First-principles data

An inhibitor layer of ethanol (bound by EtOH + OH* → C2H5O* + H2O) on hydroxylated m-ZrO2(-111) with 4.5 × 10¹⁴ bridging OH/cm² (1.33 nm² cell, 0.8 molecules per nm²) was studied in r2SCAN+rVV10, where its mean length of the O-Zr bonds to the surface equals 2.21 Å, its mean Bader charge of a molecule's largest adsorbed fragment equals -0.70 e and its change in the cell's dipole moment from the uninhibited surface (positive if its positive end points outward) equals 0.13 e Å.